| Crystal | Space group | Theory | Result | experimental value |
|---|---|---|---|---|
| Ba4OF6 | P4_2/nmc | r²SCAN+rVV10 | mass density 4.84 g cm⁻³; formation energy ΔE_cp relative to the most competing phases 35 meV/atom; cohesive energy per atom 5.49 eV per atom | - |
| Zr48CrSi15 (zirconium chromium silicide) | P1 | r2SCAN | mass density 6.07 g cm⁻³; formation energy ΔE_cp relative to the most competing phases 39 meV/atom; cohesive energy per atom 5.96 eV per atom; Fermi-level density of states 0.94 per eV per atom | - |
| HfTaGaC (hafnium tantalum gallium carbide) | P6_3mc | r2SCAN | mass density 12.18 g cm⁻³; formation energy ΔE_cp relative to the most competing phases 14 meV/atom; cohesive energy per atom 6.93 eV per atom; Fermi-level density of states 0.25 per eV per atom | - |
| AlPO4 | I-4 | r2SCAN | mass density 2.19 g cm⁻³; formation energy ΔE_cp relative to the most competing phases 7 meV/atom; cohesive energy per atom 5.91 eV per atom | AlPO4 (berlinite, P3121): density 2.56 g/cm³ |
| K2SrZn2O4 (potassium strontium zinc oxide) | C2/m | r2SCAN | mass density 3.95 g cm⁻³; formation energy ΔE_cp relative to the most competing phases 9 meV/atom; cohesive energy per atom 3.83 eV per atom | - |
| Zr13Se24 (zirconium selenide) | R-3 | r²SCAN+rVV10 | mass density 5.52 g cm⁻³; cohesive energy per atom 5.43 eV per atom; Fermi-level density of states 0.351 per eV per atom | - |
| W7Mo24Fe | Fm-3m | r2SCAN | mass density 12.11 g cm⁻³; formation energy ΔE_cp relative to the most competing phases 22 meV/atom; cohesive energy per atom 6.09 eV per atom; Fermi-level density of states 0.50 per eV per atom | - |
| PbZn3Ni36O40 (lead zinc nickel oxide) | P-1 | HSE06 | mass density 7.01 g cm⁻³; formation energy ΔE_cp relative to the most competing phases 51 meV/atom | - |
| Pd3Te4 | R-3m | vdW-DF-cx | mass density 8.58 g cm⁻³; formation energy ΔE_cp relative to the most competing phases 27 meV/atom; Fermi-level density of states 0.40 per eV per atom | - |
| TlCuThSe3 | Cmcm | r2SCAN | mass density 7.33 g cm⁻³; formation energy ΔE_cp relative to the most competing phases -36 meV/atom; cohesive energy per atom 4.49 eV per atom | - |
| GdThSb2 | R-3m | r²SCAN+rVV10 | mass density 8.45 g cm⁻³; formation energy ΔE_cp relative to the most competing phases 0 meV/atom; cohesive energy per atom 5.29 eV per atom; Fermi-level density of states 0.45 per eV per atom | - |
| AgGaSnSe4 (silver gallium tin selenide) | I-4 | r²SCAN+rVV10 | mass density 5.42 g cm⁻³; formation energy ΔE_cp relative to the most competing phases 11 meV/atom; cohesive energy per atom 3.38 eV per atom | AgGaSnSe4 (tetragonal): density 5.419 g/cm³ (calculated from X-ray cell) |
| Li6Ag2Sn | R-3m | r²SCAN+rVV10 | mass density 4.23 g cm⁻³; formation energy ΔE_cp relative to the most competing phases 46 meV/atom; cohesive energy per atom 2.41 eV per atom; Fermi-level density of states 0.38 per eV per atom | - |
| Hf4CN3 | R-3m | r²SCAN+rVV10 | mass density 13.56 g cm⁻³; formation energy ΔE_cp relative to the most competing phases 23 meV/atom; cohesive energy per atom 7.90 eV per atom; Fermi-level density of states 0.26 per eV per atom | - |
| LaAg(CO3)2 | Pmc2_1 | r²SCAN+rVV10 | mass density 5.00 g cm⁻³; cohesive energy per atom 5.98 eV per atom | - |
| MgHgCd2Te4 (magnesium mercury cadmium telluride) | I-42m | r²SCAN+rVV10 | mass density 5.81 g cm⁻³; formation energy ΔE_cp relative to the most competing phases 7 meV/atom; cohesive energy per atom 2.45 eV per atom | - |